Calculated properties

Q: What does rev-vdW-DF2//r2SCAN+rVV10 give for the reaction [C6H6N]* + ZnEt2 → Et* + [C6H6N]ZnEt (ZnEt2 = diethylzinc) at a full inhibitor layer of aniline (bound by aniline + OH* → C6H6N* + H2O; 4.5 per nm²) on amorphous Al2O3 with 7.2 OH per nm² (1.11 nm² cell) (remark: not checked against measurements; one patch of a glass that a learned potential made; the slab has a lower form)?
A: The energy of the adsorbed products relative to the separated reactants is 2.08 eV and the overall energy change of reaction from isolated reactants to isolated products is 0.54 eV.

Task: estimate the transition-state theory on rev-vdW-DF2//r2SCAN+rVV10 result for the reaction [C4H9S]* + Ru(EtCp)(NC4H4) → EtCp* + [C4H9S]Ru(NC4H4) (Ru(EtCp)(NC4H4) = (ethylcyclopentadienyl)(pyrrolyl)ruthenium) at a full inhibitor layer of butanethiol (bound by BuSH → C4H9S* + ½ H2; 6.1 per nm²), less one molecule per cell, on clean Cu(111) (1.48 nm² surface unit cell, gas-phase pressure of 10 Pa) (remark: not checked against measurements; an inhibitor lifts off the surface, over an unknown barrier; an unconfirmed saddle; includes a rearrangement of the surface; the top may be a constrained point on the way into the layer; with estimated vibrations).
Answer: log10 of the net rate per site in s⁻¹ at 150 °C, ignoring competing reactions -27.2, log10 of the net rate per site in s⁻¹ at 250 °C, ignoring competing reactions -21.2 and log10 of the net rate per site in s⁻¹ at 350 °C, ignoring competing reactions -17.2